First-principles data

TiV3S8 [Immm] was studied in hybrid DFT (HSE06) (remark: doubtful: it includes the strain energy of another functional's geometry), where its mixing enthalpy with respect to P42/mnm TiS2 and P42/mnm VS2 equals 8.994 meV per atom.